Calculated properties

rev-vdW-DF2//r2SCAN+rVV10 gives the ligand transfer F* + Si(CH3)3(NMe2) → NMe2* + SiF(CH3)3, which hands NMe2 to a top Al atom (originally bonded to 5 F) on α-AlF3(01-12), five-coordinated site (1.92 nm² slab cell) (remark: r2SCAN+rVV10 missed its lab check on barriers) an activation barrier (from the adsorbed state) of 1.37 eV, a transition-state energy (relative to the separated reactants) of 0.17 eV and a reverse barrier (from the adsorbed products) of 0.52 eV.
HSE06-D3(BJ)//r2SCAN+rVV10 gives the ligand transfer O* + CCl4 → O-CCl3* + Cl*, which hands Cl to a top Ti atom (originally bonded to 5 O) on bare anatase TiO2(101) (1.55 nm² cell) (remark: not checked against measurements; the saddle may be that of another motion) an activation barrier (from the adsorbed state) of 1.44 eV, a transition-state energy (relative to the separated reactants) of 0.77 eV, a reverse barrier of 2.47 eV and an overall barrier (largest rise from any state to a later one) of 1.44 eV.